1. Ta7Cr6 (R-3m), (10-11) surface, 8.4 Å film: r2SCAN+rVV10 electronic DOS in a window of about ±0.2 eV centered on the Fermi energy 1.030 states/eV per atom